alpha-cristobalite SiO2 (101) surface carrying 4.9 × 10¹⁴ single silanols/cm², band of the O-H stretch of OH bonded to Al (one mode per cell) at the reacting site after the step Al-O-H* + HfCl4 → Al-O-HfCl3* + HCl (earlier: AlMe3 monomer binds at O-H and loses Me as CH4, then H2O replaces the grafted group's Me with OH, releasing CH4 (twice)), 1.6 nm² surface cell by r2SCAN+rVV10 (remark: the product may have lower forms) -> mean length of the bonds involved in the stretch 0.957 Å, Cartesian IFC between the bonded atoms in the bond direction 52.0 eV/Å²
β-Si3N4(0001) with 6.0 NH2 and 6.0 NH per nm², band of the symmetric Si-N stretch of N bonded to Hf and two Si (one mode per cell) at the reacting site before the step N-H* + N-Hf(NH2)3* → (N)2Hf(NH2)2* + NH3 (earlier: HfCl4 binds at N-H and loses Cl as HCl, then NH3 replaces the grafted group's Cl with NH2, releasing HCl (three times)), 1.5 nm² cell by r2SCAN+rVV10 -> mean length of the bonds involved in the stretch 1.694 Å, Cartesian IFC between the bonded atoms in the bond direction 20.9 eV/Å², relative weight of the specified vibration in the band 24 %